ZrC (Fm-3m, No. 225), dissolved Mg, element-rich limits at μ_i = μ_i(pure element) or where a vacancy formation energy reaches zero, other compounds neglected / optB86b-vdW on r²SCAN geometries (remark: the same calculation in r2SCAN missed its lab check; this route is in doubt) / Q (V_Zr mechanism, equilibrium, Zr-rich, from the most stable site): 11.29 eV / equilibrium E_a for Zr-vacancy-assisted diffusion from the ground-state site, C-rich: 10.11 eV
ZrSi2 (Cmcm, No. 63), dissolved Os, element-rich limits at μ_i = μ_i(pure element) or where a vacancy formation energy reaches zero, other compounds neglected / RPBE on r²SCAN geometries (remark: the same calculation in r2SCAN missed its lab check; this route is in doubt) / Q (V_Zr mechanism, equilibrium, Zr-rich, from the most stable site): 9.48 eV / equilibrium E_a for Zr-vacancy-assisted diffusion from the ground-state site, Si-rich: 6.15 eV
ZrN (Fm-3m, No. 225), dissolved Ir, element-rich limits at μ_i = μ_i(pure element) or where a vacancy formation energy reaches zero, other compounds neglected / RPBE on r²SCAN geometries (remark: the same calculation in r2SCAN missed its lab check) / Q (V_Zr mechanism, equilibrium, Zr-rich, from the most stable site): 6.16 eV / equilibrium E_a for N-vacancy-assisted diffusion from the ground-state site, Zr-rich: 3.07 eV / equilibrium E_a for Zr-vacancy-assisted diffusion from the ground-state site, N-rich: 2.29 eV / Q (V_N mechanism, equilibrium, N-rich, from the most stable site): 7.08 eV